Calculated properties

- trigonal magnesium copper zinc phosphide Mg3Cu2Zn2P4 (space group P-3m1), neutral Zn vacancy (V_Zn), 33-atom cell: r2SCAN+D3(BJ)-ATM density of states within about 0.4 eV of the Fermi energy 0.195 states/eV per atom
- orthorhombic Sr2AgGeSi2 (space group Fmmm): HISS density of states within about 0.4 eV of the Fermi energy 0.128 states/eV per atom
- tetragonal Mg2Rh intermetallic (space group I4/mmm), neutral Mg vacancy (V_Mg), 27-atom cell: DFT (PBEsol) density of states within about 0.4 eV of the Fermi energy 0.388 states/eV per atom
- monoclinic Fe3H4O2F8 (space group C2/m), neutral O vacancy (V_O), 34-atom cell: HSE06 hybrid DFT (remark: not the ground state) density of states within about 0.4 eV of the Fermi energy 0.120 states/eV per atom, spin polarization ratio near the Fermi energy -100 %, net spin magnetic moment per cell 28 μ_B, maximum atom-resolved spin moment 4.236 μ_B
- trigonal YSb4Te7 (space group P-3m1): rVV10 density of states within about 0.4 eV of the Fermi energy 0.427 states/eV per atom
- orthorhombic zirconium palladium germanide ZrPd3Ge2 (space group Pmc2_1), Zr-site Ti (Ti_Zr), 1 in 4: r2SCAN meta-GGA density of states within about 0.4 eV of the Fermi energy 0.553 states/eV per atom
- hexagonal TaWS2Te2 (space group P-6m2): OFR2 (remark: doubtful: a reported test of magnetic order or of stability may not show what is said of it) density of states within about 0.4 eV of the Fermi energy 0.642 states/eV per atom
- Hf2NiAl3 (space group P63/mmc), neutral Ni vacancy, 36-atom cell: AM05 density of states within about 0.4 eV of the Fermi energy 0.846 states/eV per atom
- rhombohedral La8As3P3N (space group R-3m), neutral antisite As on the P sublattice (As_P), 30-atom cell: DFT (PBEsol) density of states within about 0.4 eV of the Fermi energy 0.571 states/eV per atom
- orthorhombic Ag2TeSe4 (space group Pbam): DFT-LDA density of states within about 0.4 eV of the Fermi energy 0.429 states/eV per atom
- monoclinic tantalum niobium aluminum fluoride TaNbAl2F10 (space group C2/m): DFT-LDA (remark: doubtful: the cells may differ in a second way, such as a distortion that only some of them made, so their differences needn't come from the stated change) density of states within about 0.4 eV of the Fermi energy 0.897 states/eV per atom
- tetragonal La3Al2 intermetallic (space group P4/mbm), Al-site Ga (Ga_Al), 25% Ga: DFT-LDA density of states within about 0.4 eV of the Fermi energy 1.327 states/eV per atom
- rhombohedral Co6Pd intermetallic (space group R-3m): WC density of states within about 0.4 eV of the Fermi energy 1.101 states/eV per atom, spin polarization ratio near the Fermi energy -66.90 %, maximum atom-resolved spin moment 1.745 μ_B
- hexagonal scandium germanide Sc5Ge3 (space group P6_3/mcm), Sc-site Zr (Zr_Sc) (8-fold site), 1 in 20: DFT (PBEsol) density of states within about 0.4 eV of the Fermi energy 0.697 states/eV per atom
- hexagonal titanium trialuminide (TiAl3) (space group P6_3/mmc), neutral Al vacancy (V_Al), 48-atom cell: HSE06 hybrid DFT density of states within about 0.4 eV of the Fermi energy 0.360 states/eV per atom
- IrGe4 (space group C2/c): DFT (PBEsol) density of states within about 0.4 eV of the Fermi energy 0.333 states/eV per atom
- monoclinic Hf15Te10Br2 (space group Cm), far pair: vdW-DF3-opt2 density of states within about 0.4 eV of the Fermi energy 0.533 states/eV per atom
- trigonal hafnium zirconium bismuth phosphide Hf3ZrBi2P2 (space group P3m1), Zr-site Ta (Ta_Zr), 1 in 4: HSE06 hybrid DFT density of states within about 0.4 eV of the Fermi energy 0.215 states/eV per atom
- Ir2CoAl4 (space group R-3m), neutral Al interstitial, 28-atom cell: HSE06 hybrid DFT density of states within about 0.4 eV of the Fermi energy 0.325 states/eV per atom
- tetragonal zirconium platinum antimonide ZrPt5Sb (space group P4/mmm), Zr-site Ta (Ta_Zr), 1 in 4: DFT (PBEsol) density of states within about 0.4 eV of the Fermi energy 0.518 states/eV per atom
- monoclinic Hf5Nb3CN7 (space group Pm): DFT-LDA density of states within about 0.4 eV of the Fermi energy 0.372 states/eV per atom
- orthorhombic yttrium platinum selenide Y7Pt2Se2 (space group Imm2): HSE06 hybrid DFT density of states within about 0.4 eV of the Fermi energy 0.585 states/eV per atom
- monoclinic lanthanum platinum germanide La3Pt2Ge4 (space group C2/m): MVS density of states within about 0.4 eV of the Fermi energy 0.447 states/eV per atom
- tetragonal ThSiSe (space group I4/mmm), Si-site In (In_Si), 1 in 10: r2SCAN+rVV10 (remark: doubtful) density of states within about 0.4 eV of the Fermi energy 0.253 states/eV per atom